DFT results

Na2SrMnV2O8 in P21/c, (201) surface by r²SCAN+U => γ$_{surf}$ 0.76 J/m²
CrHf$_{24}$Ge$_{15}$ in Imm2, orthorhombic by r2SCAN meta-GGA => rigidity modulus 90 GPa, tensile modulus 222 GPa
mu-phase Ni$_7$Ta$_6$ by r2SCAN meta-GGA => net magnetization 0.00 μB per atom
Mg$_2$TeSe in R3m, rhombohedral, nitrogen replacing tellurium (N$_{Te}$) by the study of a defect (r²SCAN+rVV10, along one configuration coordinate) => defect luminescence FWHM at room temperature 0.36 eV, defect Huang-Rhys factor S 15.6
MnHAsO4·H2O in P21 by r²SCAN+U+rVV10 => crystallographic density D$_x$ 3.36 g cm⁻³, signed distance to the hull of all other phases (positive above) 5 meV atom⁻¹ [experiment: MnHAsO4(H2O) (krautite, P21/c): density 3.274 g/cm³ (calculated from X-ray cell)]
ScBi$_3$S$_6$ in R$\bar{3}$, rhombohedral, manganese replacing scandium (Mn$_{Sc}$) by the study of a defect (r²SCAN, against HSE06's band edges) => defect formation enthalpy at mid-gap E$_F$ under the growth conditions most favourable to the defect 0.12 eV
CuZrSiP in P4/nmm, tetragonal, (112) surface by r2SCAN meta-GGA => workfunction 4.43 eV
GaPt$_3$Ni in Cmcm, orthorhombic by r2SCAN meta-GGA => V/N 14.1 Å³/atom
PdGe64 in R-3m, interstitial Cu by a hydrogen-like model (on r²SCAN's band mass) (remark: a hydrogen-like estimate) => donor ionization energy 0.00 eV, ionisation energy of the defect's deepest level with respect to the closer band edge 0.00 eV
Sc$_8$Te in I4/mmm, tetragonal by r²SCAN+rVV10 => elongation of the equilibrium morphology 1.05, equilibrium morphology flatness 1, Wulff-averaged surface energy 1.042 J/m², formation energy E$_f$ of 5 nm NPs 0.017 eV per atom, Wulff shape sphericity Ψ 0.92
BaCsAsS$_4$ in Pnma, orthorhombic by r2SCAN meta-GGA => net magnetization 0.00 μB per atom
Ti3Ge in I-4, (110) surface by r2SCAN meta-GGA (remark: on (110), with the saddle 0.28 eV below the gas) => dissociative adsorption barrier of gas-phase H$_2$ (r2SCAN) 0 eV